First-principles data

Crystal & Symmetry & System & Functional & Result \\
\hline
MoSSe & P2$_{1}$/m & in the ZrSSe lattice & optB86b-vdW & density of states within about 0.2 eV of the Fermi energy 0.849 states/eV per atom \\
TiCoAl$_{2}$ & P4/mmm & - & LAK & density of states within about 0.2 eV of the Fermi energy 0.667 states/eV per atom; mean magnitude of the group velocity on the Fermi surface 3.342 10⁵ m/s \\